Computed values

TiSn2S6 (P-3m1), -0.8% biaxial strain in the (0001) plane
functional: PBE+D3(BJ)
volume: 20.9 Å³ per atom

In4P2AsSb (R3m)
functional: PBE
remark: without LO-TO splitting
top zone-centre optical mode: 297 1/cm

ScBi2GaO6 (R-3, rhombohedral), ε_biax = -2% in the (0001) plane
functional: MACE-MPA-0 (machine-learned potential)
E(ε) − E(0): 9.600 meV per atom
mean in-plane stress σ∥ (positive = tensile): -5.904 GPa

GaAl2BAs4 (Cm, monoclinic)
functional: SevenNet-l3i5 (machine-learned potential)
E_f: -0.22 eV/atom

ZrSnS3Se (P3m1), -3.6% biaxial strain in the (0001) plane, other dimensions held
functional: PBE+D3(BJ)
mean NN distance: 2.558 Å
shortest center-to-vertex distance in the Sn coordination polyhedron: 2.547 Å
maximum first-shell Sn–neighbour separation r_max: 2.548 Å

Cd3S2Se (Cm, monoclinic), ε_biax = -1.5% in the (100) plane
functional: HSE06@PBE
calculated band gap: 1.75 eV

BaSrHf2O6 (P4/mmm), -2% uniaxial strain along [010]
functional: PBE
lattice constant a: 4.143 Å
cell length c: 8.366 Å
crystal density: 7.841 g/cc
mean NN distance: 2.237 Å
shortest center-to-vertex distance in the Hf coordination polyhedron: 2.061 Å
maximum first-shell Hf–neighbour separation r_max: 2.122 Å

AlGaCdS4, nanosheet
functional: PBE
N(E) within ~0.2 eV of EF: 0.254 states/eV per atom

boron monophosphide, nanosheet
functional: LDA (VWN)
calculated band gap: 0.83 eV

In2Al2P3As (Amm2, orthorhombic)
functional: PBEsol
E_f: -0.35 eV/atom

Fe14CoNi (Cmmm, orthorhombic), ε_biax = +2% in the (001) plane
functional: PBEsol
net magnetization: 2.24 Bohr magnetons per atom

Fe8Co5Pd3 (Cmm2, orthorhombic)
functional: PBE
maximum first-shell Fe–neighbour separation r_max: 3.049 Å

α-caesium lead triiodide (Pm-3m, cubic)
functional: GW (G₀W₀@PBEsol)
calculated smallest valence-to-conduction band gap at the same k-point: 2.216 eV

CrNi3 (R-3m, rhombohedral), ε_biax = -3.6% in the (0001) plane
functional: PBE
volume: 10.5 Å³ per atom

Co2RuNi (P-6m2, hexagonal)
functional: PBEsol
remark: not the ground state
net magnetization: 0.88 Bohr magnetons per atom

InAlO3 (C2/m, monoclinic)
functional: MACE-MPA-0 (machine-learned potential)
incompressibility: 141 GPa

Zr2Se3Te, nanosheet
functional: PBEsol
valence band maximum below the vacuum level: 5.72 eV

YLuO3 (R3c, rhombohedral), uniaxial strain ε = +1.5% along [11-20]
functional: PBEsol
volume: 13.9 Å³ per atom

Hg2SeTe (R3m, rhombohedral)
functional: PBE
remark: doubtful
E_f: -0.16 eV/atom

Ge2SbGaS5 (P3m1, trigonal)
functional: rev-vdW-DF2
remark: doubtful: the gap is so narrow that the bands may be inverted
reciprocal of the direction-averaged inverse hole effective mass: 0.467 mₑ

ZrTiVSi3 (Amm2, orthorhombic), +0.75% [001]/[010] shear strain
functional: PBEsol
calculated band gap: 0.00 eV

HfSnSi2O8 (I-4m2, tetragonal)
functional: HSE06@PBE
calculated band gap: 4.76 eV

NiW (Pmm2, orthorhombic), ε_biax = -1.5% in the (001) plane
functional: PET-OMat-S (machine-learned potential)
volume: 13.3 Å³ per atom

Hf3NbO8 (I-42m)
functional: SevenNet-l3i5 (machine-learned potential)
remark: without LO-TO splitting
top zone-centre optical mode: 678 1/cm